With r2SCAN+rVV10, we obtain for the reaction Hf(NEtMe)4 → C12H31HfN4* + H* (by C-H scission; Hf(NEtMe)4 = tetrakis(ethylmethylamido)hafnium) at a full inhibitor layer of pyridine (bound by pyridine → pyridine*; 2.5 per nm²), less one molecule per cell, on pristine Ru(0001) (1.57 nm² cell) a net Bader charge of the reacting Ru atom at the TS of 0.05 e, a net Bader charge of the reacting C atom at the TS of 0.33 e and a net Bader charge of the reacting H atom at the TS of -0.11 e.